formula, symmetry, functional, result
NiAgSn6, R-3, DFT (r2SCAN), NN Ni–Sn separation 2.53 Å; NN Ag–Sn separation 2.87 Å
NaS3U, "P21/m, monoclinic", r2SCAN+rVV10, NN U–S separation 2.43 Å; NN Na–S separation 2.74 Å
Cu5PtY6, "Cmmm, orthorhombic", DFT (r2SCAN), NN Y–Cu separation 2.94 Å; NN Y–Pt separation 2.99 Å
SnTe3, P4/mmm, r2SCAN+rVV10, NN Sn–Te separation 3.16 Å; nearest-neighbour spacing d(Te–Te) 3.16 Å
AsISe2Sr4, "P2/m, monoclinic", r2SCAN+rVV10, NN Sr–Se separation 3.05 Å; NN Sr–As separation 3.10 Å; NN Sr–I separation 3.29 Å
Cl4InRbSn, "I4mm, tetragonal", r2SCAN+rVV10, NN Sn–Cl separation 2.63 Å; NN In–Cl separation 2.68 Å; NN Rb–Cl separation 3.19 Å
C19H14FNO2, "P-1, triclinic", r2SCAN+rVV10, NN C–H separation 1.08 Å; NN C–O separation 1.21 Å; NN C–F separation 1.35 Å; nearest-neighbour spacing d(C–C) 1.38 Å; NN C–N separation 1.38 Å
CTiV, "Pnma, orthorhombic", DFT (r2SCAN), NN V–C separation 1.99 Å; NN Ti–C separation 2.09 Å
YCu6Ga4, P-6m2, DFT (r2SCAN), NN Cu–Ga separation 2.40 Å; NN Y–Ga separation 3.05 Å
Ag2RuY5, "Pbam, orthorhombic", DFT (r2SCAN), NN Y–Ru separation 2.63 Å; NN Y–Ag separation 3.00 Å
MnInIBr2, P21/m, r2SCAN+U+rVV10, NN Mn–Br separation 2.52 Å; NN Mn–I separation 2.71 Å; NN In–Br separation 3.18 Å
CsIClF, R3m, r2SCAN+rVV10, NN I–F separation 2.10 Å; NN I–Cl separation 2.53 Å; NN Cs–F separation 3.09 Å
BiCaGa2O6, "R3, rhombohedral", DFT (r2SCAN), NN Ga–O separation 1.94 Å; NN Bi–O separation 2.25 Å; NN Ca–O separation 2.31 Å
BrPSi, "Pmn21, orthorhombic", r2SCAN+rVV10, NN Si–Br separation 2.23 Å; NN Si–P separation 2.25 Å
chromium tetraphosphide (CrP4), "C2/c, monoclinic", DFT (r2SCAN), nearest-neighbour spacing d(P–P) 2.18 Å; NN Cr–P separation 2.30 Å
TiPtP, P-62m, DFT (r2SCAN), NN Pt–P separation 2.32 Å; NN Ti–P separation 2.50 Å
Th2S5, Pbcn, DFT (r2SCAN), nearest-neighbour spacing d(S–S) 2.14 Å; NN Th–S separation 2.88 Å
C13H8AgF3N4O3S2, "P-1, triclinic", r2SCAN+rVV10, NN C–H separation 1.08 Å; NN C–N separation 1.31 Å; NN C–F separation 1.34 Å; nearest-neighbour spacing d(C–C) 1.38 Å; NN O–S separation 1.45 Å; NN C–S separation 1.72 Å
Nb2Ta3V, "C2/m, monoclinic", DFT (r2SCAN), NN Nb–V separation 2.78 Å; NN Ta–V separation 2.78 Å; nearest-neighbour spacing d(Ta–Ta) 2.83 Å; NN Ta–Nb separation 2.84 Å
C6H3Cl2OTl, C2, r2SCAN+rVV10, NN H–C separation 1.08 Å; NN C–O separation 1.32 Å; nearest-neighbour spacing d(C–C) 1.39 Å; NN C–Cl separation 1.73 Å; NN Tl–O separation 2.54 Å
B4Cs2GeS9, "C2, monoclinic", r2SCAN+rVV10, NN B–S separation 1.79 Å; NN Ge–S separation 2.22 Å; NN Cs–S separation 3.48 Å
C3Sc4Sn3W2, "C2/c, monoclinic", DFT (r2SCAN), NN W–C separation 2.09 Å; NN Sc–C separation 2.28 Å; NN Sc–Sn separation 2.99 Å
CrRh2O6, P-31m, DFT (r2SCAN), NN Cr–O separation 1.93 Å; NN Rh–O separation 1.97 Å
In4Rh3Ru, "P4/mmm, tetragonal", DFT (r2SCAN), NN Rh–In separation 2.76 Å; NN Ru–In separation 2.76 Å
Sr2MnWO6, C2/m, r2SCAN+U, NN W–O separation 1.92 Å; NN Mn–O separation 2.15 Å; NN Sr–O separation 2.50 Å
Co3NTa3, "Fd-3m, cubic", DFT (r2SCAN), NN Ta–N separation 2.14 Å; nearest-neighbour spacing d(Co–Co) 2.41 Å
CaP4, "P21/c, monoclinic", DFT (r2SCAN), nearest-neighbour spacing d(P–P) 2.17 Å; NN Ca–P separation 2.87 Å
Cm2AsSe, "R-3m, rhombohedral", r2SCAN+rVV10, Cm–As nearest-neighbor distance 2.90 Å; Cm–Se nearest-neighbor distance 2.98 Å
C12H15CuN3O5, "P-1, triclinic", r2SCAN+rVV10, NN N–H separation 1.01 Å; NN H–C separation 1.08 Å; NN N–C separation 1.15 Å; NN C–O separation 1.24 Å; nearest-neighbour spacing d(C–C) 1.39 Å; NN Cu–O separation 1.96 Å
O6RuSbSn, "P42nm, tetragonal", DFT (r2SCAN), NN Sb–O separation 2.00 Å; NN Ru–O separation 2.02 Å; NN Sn–O separation 2.05 Å
Ge2Mn2Pr, "I4/mmm, tetragonal", DFT (r2SCAN), NN Mn–Ge separation 2.54 Å; NN Pr–Ge separation 3.24 Å
KRuHCl6, P-1, r2SCAN+rVV10, NN H–Cl separation 1.56 Å; NN Ru–Cl separation 2.30 Å; NN K–Cl separation 3.33 Å